Calculated properties

We ran PBE0-D3(BJ)//ωB97X-D3(BJ) on the gas-phase dissociative ionization e⁻ + Cr(CO)5(SMe2) → Cr(CO)5 + Me2S⁺ + 2 e⁻ (remark: not checked against measurements) and found that its 0 K thermochemical threshold energy is 9.91 eV.

We ran HISS on interstitial O in amorphous In-Ga-Zn oxide (In:Ga:Zn = 3:2:1) (at a site where it rests at charge 0 as a peroxide ion, with O bonded to Ga at 1.88 Å, In at 2.26 Å, and O bonded to In at 2.10 Å, In at 2.24 Å, Fermi level at the conduction band minimum, against ½O2) (remark: a learned potential made the glass; not checked against measurements, and a related check on crystals missed; one site in one model) and found that its defect formation energy E^f[X^q] for q = 0 is 0.58 eV and its defect formation energy E^f[X^q] for q = -2 is -1.89 eV.

When an additional C atom in a-WN (averaged over supercells, no ZPE correction) is calculated with RPBE on rescaled r2SCAN geometries (remark: not checked against measurements; a most stable site has a host atom moved to another place, and a lower one may have been missed; a cell of the glass isn't fully settled; a learned potential made the glass), the ΔE_sol per atom at the most stable site, referenced to diamond is 0.06 eV.

When the reaction O-SiH2Me* + O3 → O-SiH2(OOOMe)* (oxidant's insertion; following O-H* + SiH3Me → O-SiH2Me* + H2; the grafted Si is bonded to one O of the surface) on SiO2(101) surface (α-cristobalite) bearing 4.9 OH/nm² as single silanols (1.63 nm² slab cell) is calculated with transition-state theory on ωB97M-V//r2SCAN+rVV10 (remark: not checked against measurements; a lower path may exist; one determinant describes ozone poorly), the log10(rate/s⁻¹) per free site from the gas at 1 Torr, 100 °C is -12.1, the log10(rate/s⁻¹) per free site from the gas at 1 Torr, 200 °C is -9.2, the log10(rate/s⁻¹) per free site from the gas at 1 Torr, 300 °C is -7.3, the log10(rate/s⁻¹) per free site from the gas at 1 Torr, 400 °C is -5.9, the common logarithm of the rate constant in s⁻¹ for the adsorbed reactant to cross the barrier at 100 °C is -5.2 and the common logarithm of the rate constant in s⁻¹ for the adsorbed reactant to cross the barrier at 200 °C is -1.7.

We ran DFT-r2SCAN on an O atom (bonded to 3 Ga; 2.86 Å from the defect) (the lower in coupling of 2 such) at interstitial H (charge +1; as a hydroxyl; nearest metals Ga at 2.5 Å, Ga at 2.5 Å, Ga at 2.8 Å, Ga at 2.9 Å and Ga at 3.2 Å) in amorphous-phase Ga2O3 (remark: such values missed their lab check; a learned potential made the glass; includes a lasting rearrangement of the glass) and found that its nuclear quadrupole coupling constant C_Q of ¹⁷O is 5.18 MHz and its ηQ is 0.78.

We ran ωB97M-V//ωB97X-D3(BJ) on the protonolysis reaction SiF4(g) + HN(CH3)2(g) → SiF3N(CH3)2(g) + HF(g) and found that its Eckart transmission coefficient for the highest-energy transition state at 100 °C is 1.3, its Eckart transmission coefficient for the highest-energy transition state at 200 °C is 1.2, its Eckart transmission coefficient for the highest-energy transition state at 300 °C is 1.1 and its Eckart transmission coefficient for the highest-energy transition state at 400 °C is 1.1.

We ran rev-vdW-DF2 on the reaction NiO(tmeda)* → Ni(tmeda)* + O* on Ni(111) (tmeda: tetramethylethylenediamine) (remark: this method missed its lab check; the saddle has no imaginary mode on a rigid slab) and found that its activation energy from the adsorbed reactant is 0.07 eV.

We ran HISS on interstitial hydrogen in amorphous indium tin zinc oxide (In:Sn:Zn = 3:1:2) (sample #6, 145 atoms) (remark: a learned potential made the glass; the activation energy is too high, to judge by measurements on In-Ga-Zn oxides) and found that its long-range Em from the lowest-energy site in the +1 charge state is 1.27 eV.

We ran DFT-r2SCAN on an O atom (bonded to 3 In and 1 Ga; 2.56 Å from the defect) at interstitial H (charge -1; as H on metal; nearest metals In at 1.8 Å, In at 1.9 Å, In at 2.9 Å, In at 3.2 Å and In at 3.3 Å) in amorphous In-Ga-O with In:Ga = 3:1 (remark: such values missed their lab check; a learned potential made the glass; usually not the lowest form at this charge) and found that its nuclear quadrupole coupling constant C_Q of ¹⁷O is 2.77 MHz and its ηQ is 0.47.

When the band of the C-C stretch of CH bonded to two C and Pt (mixed with the bend of CH bonded to two C and Pt; the 2nd highest in wavenumber of 3 such; 2 modes per cell) at the reacting site after the step Pt(MeCp)Me3 → Pt(MeCp)Me2* + Me* on Ru(0001) with hcp-site O at one-quarter-monolayer coverage in a (2×2) arrangement (lateral cell size 1.0 nm²) is calculated with rev-vdW-DF2 (remark: the product may have lower forms), the average bond length for the stretching mode is 1.430 Å.

When a complex of Al-site Mg and an interstitial H atom in alpha-alumina (space group R-3c) (spin-polarized, total moment 1 μB at charge state -1 and 0 μB at charge state -2, not the lowest-energy structure but a metastable one at charge state -1) is calculated with HISS (remark: one charge is never the lowest (negative U); the pair isn't bound at some charges), the configuration-coordinate difference ΔQ between the q = -1 and q = -2 equilibrium geometries is 2.71 amu^½ Å and the largest atomic displacement between the -1 and -2 charge states is 0.31 Å.

When EtOH adsorbed on bare monoclinic ZrO2(001) (coverage 0.93 per nm², reacted: split into C2H5O (on Zr) and H (on O), 1 O-H bond opened) is calculated with ωB97M-V//r2SCAN+rVV10 (remark: the surface is metastable, as it has a lower form; other products may be lower), the reactive chemisorption energy, gas-phase reference (negative = exothermic) is -2.82 eV.

When Bi-site K in rhombohedral bismuth telluride (space group R-3m) is calculated with r2SCAN+rVV10, the closest potassium–tellurium distance, charge state 0 is 3.30 Å, the off-centre displacement of the K atom at charge 0 is 0.31 Å, the closest potassium–tellurium distance, charge state -2 is 3.28 Å and the off-centre displacement of the K atom at charge -2 is 0.04 Å.

We ran transition-state theory on PBEsol with r2SCAN+rVV10's prefactor on a single Ta adatom on 1.5% biaxially tensile-strained W(110) (remark: not checked against measurements) and found that its jump rate per path along the easiest diffusion direction at 25 °C is 0.095 s⁻¹, its jump rate per path along the easiest diffusion direction at 100 °C is 42 s⁻¹, its jump rate per path along the easiest diffusion direction at 250 °C is 44000 s⁻¹ and its jump rate per path along the easiest diffusion direction at 400 °C is 2.1e+06 s⁻¹.

We ran TASK on an O atom in an interstitial position near the boundary between monoclinic ZrO2(001) and amorphous SiO2 (3.6 Å into the monoclinic ZrO2 from interface 1, bonded to 1 O + 3 Zr at charge +2, bonded to 3 Zr at charge -2) (remark: one site in one model; includes a wider rearrangement of the stack; the defect moves or rebonds away from this site; its depth differs with its charge; the same calculation in HSE06 missed its lab check) and found that its U_eff (q = -1) is -1.54 eV.

When a Cl atom (in Cl4Ta; bonded to Ta; one of 2 alike) of the adsorbed product of the step TaCl5 → TaCl4* + Cl* on clean Pt(111) surface (coverage = 0.94/nm2) is calculated with RPBE ΔSCF on r2SCAN+rVV10 geometries (remark: not checked against measurements; the program warned about the relaxation's electronic state; the product may have lower forms), the ΔEB(Cl 2p3/2) + Φ(adsorbate-free surface), relative to the average over 5 Cl bonded to Ta in gaseous TaCl5 is -2.28 eV.

We ran DFT-r2SCAN on vacancy-mediated migration of Ge in PtAl2 (platinum dialuminide) (space group Fm-3m) (Al-site species + V_Al pair, chemical-potential range cut off by elemental precipitation or spontaneous vacancies, stability against other compounds not imposed) (remark: this method missed its lab check; diffusion in real samples may be far faster) and found that its diffusion activation energy at the equilibrium vacancy concentration under Pt-rich conditions is 2.13 eV and its diffusion activation energy at the equilibrium vacancy concentration under Al-rich conditions is 3.58 eV.

We ran r2SCAN+rVV10 on the reaction H2S(g) → SH* + H* (dissociative adsorption; SH goes to the In atom and H to the As atom) at a threefold atom at the trench's edge and the dimer atom that it bears (bare In and bare As) on clean InAs(001) with the β2(2×4) reconstruction (2.96 nm² slab cell) and found that its TS distance between the S and In atoms that become bonded is 2.61 Å, its TS distance between the H and As atoms that become bonded is 1.74 Å, its transition-state interatomic distance of the S–H bond broken in the reaction is 1.80 Å and its lower bound on the TS imaginary frequency is 728 cm-1.

When I(ads) on Ir(111) predosed with I to 5.8 atoms per nm² (simulation cell of 1.03 nm² in the surface plane) is calculated with rev-vdW-DF2 (remark: this method missed its lab check on clean surfaces), the surface binding energy of the adsorbate, Eb (negative if bound) is -2.38 eV and the coverage-induced change in adsorption energy from the clean surface (positive if weaker) is 0.75 eV.

When a complex of La-site Hf and O-site N in hexagonal lanthanum oxide (defect charge -2, O site with CN = 4, host d(O–La) = 2.37–2.45 Å) is calculated with DFT-r2SCAN (remark: such values missed their lab check), the initial-state ΔBE(O 1s) vs. defect-free crystal (single atom at r = 2.3 Å from defect center) is 0.14 eV, the initial-state O 1s core-level binding-energy shift relative to the perfect crystal, averaged over 2 atoms 2.6 Å from the defect center is 0.07 eV, the initial-state ΔBE(O 1s) vs. defect-free crystal (single atom at r = 3.0 Å from defect center) is -0.02 eV, the initial-state O 1s core-level binding-energy shift relative to the perfect crystal, averaged over 2 atoms 3.1 Å from the defect center is -0.42 eV, the initial-state O 1s core-level binding-energy shift relative to the perfect crystal, averaged over 2 atoms 3.9 Å from the defect center is -0.21 eV and the initial-state ΔBE(O 1s) vs. defect-free crystal (single atom at r = 4.2 Å from defect center) is -0.14 eV.

We ran rev-vdW-DF2 on the band of the antisymmetric N-C stretch of CH3 bonded to N (mixed with the rock of CH3 bonded to N; the higher in wavenumber of 2 such; 2 modes per cell) at the reacting site after the step Hf(NMe2)4 → Hf(NMe2)3* + NMe2* on bare (10-10) surface of GaN (lateral cell size 1.0 nm²) (remark: the product may have lower forms) and found that its mean harmonic wavenumber weighted by IR intensity is 1115 cm-1.

When gaseous Mo(acac)3⁻ (anion of: tris(acetylacetonato)molybdenum) is calculated with ωB97M-V//ωB97X-D3(BJ) (remark: spin-contaminated), the spin multiplicity of the lowest electronic state is 3.

We ran ωB97X-D3(BJ) on the transition state for the gas-phase ligand-exchange reaction Pt(CH2CHCH2)2 + SiCl(CH3)3 → Pt(CH2CHCH2)Cl + Si(CH2CHCH2)(CH3)3 (step 2 of the 2-step singlet mechanism) and found that its magnitude of the imaginary wavenumber is 138 cm-1, its r(Pt–Si) for the extra bond linking the two reactants is 2.69 Å, its order of the additional platinum-silicon bond between the two reacting species from Mayer analysis is 0.24 and its Hirshfeld group charge Q of the atoms originating from the first reactant is 0.33 e.

When HfO2 with the monoclinic P21/c structure and dual cation substitution by Ba (6.25%) and W (6.25%) (relaxed lattice parameters and positions (zero stress), one Hf28Ba2W2O64 SQS, no configurational averaging) is calculated with DFT (LDA) (remark: not checked against measurements), the energy relative to the polar o-phase (Pca2_1) is -19.8 meV per formula unit.